Formula & Space group & Theory & Calculated band gap E$_{g}$ [eV] \\
\hline
Mn$_{2}$AuAl & Fm-3m & r2SCAN meta-GGA & 0.00 \\
Ba$_{3}$Zn$_{3}$N$_{4}$ & C2 & r2SCAN meta-GGA & 0.62 \\